[vdW-DF-cx] monoclinic HfPt2S6 (C2/m) (remark: doubtful: it includes the strain energy of another functional's geometry): E_f = -0.99 eV per atom
[mBEEF] SrAu2Ga2 (Fddd) (remark: doubtful: it includes the strain energy of another functional's geometry): E_f = -0.65 eV per atom
[LDA] tetragonal ReCoIn (I4mm): E_f = 0.18 eV per atom
[SCAN] trigonal MgGeF6 (P-31c) (remark: doubtful: it includes the strain energy of another functional's geometry): E_f = -3.13 eV per atom
[MS0] tetragonal MnNiAl2 (P4/mmm): E_f = -0.52 eV per atom
[TM] hexagonal ZrIrSi (P-62m) (remark: doubtful: it includes the strain energy of another functional's geometry): E_f = -1.17 eV per atom
[revTPSS] trigonal Ti6SiC2F6 (P-31m) (remark: doubtful: it includes the strain energy of another functional's geometry): E_f = -1.98 eV per atom
[LDA] tetragonal Sc2Ti2MoAl3 (I-4m2) (remark: doubtful: it includes the strain energy of another functional's geometry): E_f = -0.35 eV per atom
[r²SCAN] YPdAu4 (R3m): E_f = -0.57 eV per atom
[HSE06] tetragonal Nb2VMo (P4/mmm): E_f = -0.03 eV per atom
[PBEsol] tetragonal Cs4RbAuO2Te (P4/mmm): E_f = -1.06 eV per atom
[r²SCAN] monoclinic CuAs3O8 (C2/m): E_f = -1.11 eV per atom
[r²SCAN] Co3Fe5 (Pmm2): E_f = 0.07 eV per atom
[PBEsol] orthorhombic Fe4Co3PdB4 (Amm2): E_f = -0.27 eV per atom
[SCAN+rVV10] rhombohedral Hf4Te3SeH4I4 (R3m) (remark: doubtful: it includes the strain energy of another functional's geometry): E_f = -0.94 eV per atom
[rVV10] trigonal ordered Ti0.25Zr0.75SSe (P3m1): E_f = -1.27 eV per atom
[PBEsol] hexagonal Mg4RhPdGe2 (P-6m2): E_f = -0.50 eV per atom
[PET-MAD-S 1.6 (machine-learned potential)] CsBiCl6 (R-3m): E_f = -1.14 eV per atom
[r²SCAN] Ti6InGaN2 (P4/mmm): E_f = -1.04 eV per atom
[optB86b-vdW] CS2 (R-3c) (remark: doubtful: it includes the strain energy of another functional's geometry): E_f = 0.19 eV per atom
[LDA] orthorhombic Nb3TeSe (Cmcm) (remark: doubtful: it includes the strain energy of another functional's geometry): E_f = -0.47 eV per atom
[r²SCAN] rhombohedral Sr2BiI (R-3m): E_f = -1.54 eV per atom
[r²SCAN+SOC] tetragonal TiGe2 (I4/mmm): E_f = -0.21 eV per atom
[PBEsol] rhombohedral KLiAuAs (R3m): E_f = -0.48 eV per atom